[r2SCAN+U] Mn2HfWO8 (manganese hafnium tungsten oxide) in Cmmm: calculated smallest direct gap = 1.35 eV, calculated Eg (with SOC) = 1.34 eV
[r2SCAN] MgAg3Au2 intermetallic in R32: real part of the dielectric function at 633 nm = -20, ε2 at 633 nm = 7.3
[r2SCAN] MoRh7 intermetallic in Fm-3m: imaginary part of the interband dielectric function at 0.5 eV = 137, imaginary part of the interband dielectric function at 0.75 eV = 126, imaginary part of the interband dielectric function at 1 eV = 118, imaginary part of the interband dielectric function at 1.25 eV = 91, imaginary part of the interband dielectric function at 1.5 eV = 56, imaginary part of the interband dielectric function at 2 eV = 39
[r2SCAN] Hf6ZnSn2 intermetallic in P-62m: bulk elastic modulus = 122 GPa
[r2SCAN+rVV10] HgPdSe2 in C2/m: formation energy = -0.31 eV atom⁻¹
[HSE06] Sr2ScZrO6 (strontium scandium zirconium oxide) in P21/c: calculated smallest direct gap = 0.11 eV
[r2SCAN+rVV10] C15H10F3N5O2 in P-1: 2p-projected electron count per N site in the occupied bands = 3.2, occupied N 2p band center relative to the valence band maximum = -5.45 eV, 2p-projected electron count per F site in the occupied bands = 5.1, occupied F 2p band center relative to the valence band maximum = -6.32 eV
[r2SCAN shifted to the HSE06 gap] LiAcBe2H8 (lithium actinium beryllium hydride) in P-3: direct absorption edge (α = 1 μm⁻¹) = 4.82 eV, calculated absorption threshold measured from the band-gap energy = 0.07 eV, direct absorption edge (α = 10 μm⁻¹) = 5.14 eV, α at 589 nm (direct transitions only) = 0.00 per μm, theoretical maximum power conversion efficiency of a 0.5 μm thick solar cell from direct absorption = 0.0 %